According to r²SCAN, Pt2Mo2Ti3Hf (space group No. 107) has a density of states within about 0.2 eV of the Fermi energy of 0.627 states/eV per atom.
At the HSE level, Al4Pd2CaBa (space group No. 38) shows a density of states within about 0.2 eV of the Fermi energy of 0.324 states/eV per atom, a Voigt–Reuss–Hill shear modulus of 32.94 GPa, a polycrystalline Young's modulus (Hill) of 81.43 GPa, a Hill-averaged Poisson ratio of 0.236, an aggregate compressional wave velocity VP of 4.557 km/s and a speed of sound (shear waves, polycrystal) of 2.678 km/s.
At the vdW-DF3-opt1 level, ZnFeY2C (space group No. 123) (+3.6% uniaxial strain along [110], other dimensions held) shows a density of states within about 0.2 eV of the Fermi energy of 0.445 states/eV per atom, an E_strained − E_unstrained of 10.43 meV/atom and a uniaxial stress (tension positive) of 5.624 GPa.
At the r2SCAN+SOC level, CuPdLa2Ge2 (space group No. 187) (+1.6% uniaxial strain along [1-100]) shows a density of states within about 0.2 eV of the Fermi energy of 0.536 states/eV per atom, an E_strained − E_unstrained of 2.032 meV/atom and a uniaxial stress (tension positive) of 1.730 GPa.
At the mBEEF level, Mo2TiNb (space group No. 216) (on the lattice of NbWMo2) shows a density of states within about 0.2 eV of the Fermi energy of 1.026 states/eV per atom and a mean magnitude of the group velocity on the Fermi surface of 5.361 10⁵ m/s.
At the rVV10+SOC level, PtTi2S2Se4 (space group No. 156) shows a density of states within about 0.2 eV of the Fermi energy of 0.299 states/eV per atom.
According to LDA+SOC, PtLaAs (space group No. 109) has a density of states within about 0.2 eV of the Fermi energy of 0.511 states/eV per atom.
At the HSE level, Sn2Ru2LaCa (space group No. 99) shows a density of states within about 0.2 eV of the Fermi energy of 0.436 states/eV per atom, a Voigt–Reuss–Hill shear modulus of 37.80 GPa, a polycrystalline Young's modulus (Hill) of 96.23 GPa, a C11 of 156.0 GPa, a C12 of 58.59 GPa and a C13 of 32.14 GPa.
According to HSE, CuPd2Fe (space group No. 123) (-1.5% uniaxial strain along [001]) (remark: doubtful: the cells may be in different spin or electronic states, so their differences needn't come from the stated change) has a density of states within about 0.2 eV of the Fermi energy of 0.268 states/eV per atom, a spin polarization near EF of -28.56 %, a largest local magnetic moment (spin contribution) of 3.674 μB and a uniaxial stress (tension positive) of 2.588 GPa.
At the r²SCAN level, SnSi3 (space group P-6m2) (-0.5% uniaxial strain along [0001]) shows a density of states within about 0.2 eV of the Fermi energy of 0.094 states/eV per atom, an E_strained − E_unstrained of 0.341 meV/atom and a uniaxial stress (tension positive) of -0.890 GPa.
At the r²SCAN level, CdPtV6 (space group No. 200) (remark: doubtful: the average over energy may be far from the value at the Fermi level itself, and can even change the other way) shows a density of states within about 0.2 eV of the Fermi energy of 1.258 states/eV per atom.
According to r2SCAN+SOC, WMo (space group P42/mmc) has a density of states within about 0.2 eV of the Fermi energy of 0.420 states/eV per atom.
At the DFT-LDA level, Al5PdY3 (space group No. 189) shows a density of states within about 0.2 eV of the Fermi energy of 0.318 states/eV per atom.
At the rVV10 level, SnTaZrS6 (space group No. 156) shows a density of states within about 0.2 eV of the Fermi energy of 0.306 states/eV per atom.
According to r²SCAN, Mo2RuNb2 (space group No. 139) has a density of states within about 0.2 eV of the Fermi energy of 0.706 states/eV per atom, a directionally averaged bare plasma frequency of 4.915 eV, an ωp (basal plane) of 5.201 eV, a c-axis Drude plasma frequency of 4.287 eV, a direction-averaged resistivity scaling figure of merit (ρ0λ) of 11.03 10⁻¹⁶ Ω m² and a resistivity–mean free path product in the basal plane of 9.922 10⁻¹⁶ Ω m².
At the WC level, Cu3Ag (space group No. 47) shows a density of states within about 0.2 eV of the Fermi energy of 0.308 states/eV per atom.